Calculations on an O atom (bonded to 1 In, 1 Ga and 2 Zn at 1.85 to 2.12 Å) in amorphous oxide with a metal composition of In:Ga:Zn = 1:3:6 (pristine, quenched model 2) with LAK on r²SCAN geometries (remark: such values missed their lab check; a learned potential made the glass) yield a quadrupole coupling C_Q of ¹⁷O of 2.06 MHz.
With LAK on r²SCAN geometries, we obtain for an O atom (bonded to 2 Ga and 1 Zn; 2.40 Å from the defect) at an O vacancy holding one H (charge -1; as H on metal; the missing O was bonded to 1 In and 2 Ga; nearest metals In at 1.6 Å, Ga at 1.7 Å, Ga at 2.0 Å, Zn at 3.4 Å and In at 3.8 Å) in amorphous oxide with a metal composition of In:Ga:Zn = 1:2:1 (remark: such values missed their lab check; a learned potential made the glass; metals trap two of the electrons, and in HSE06 such forms are almost never as stable as charge +1) a quadrupole coupling C_Q of ¹⁷O of 4.38 MHz.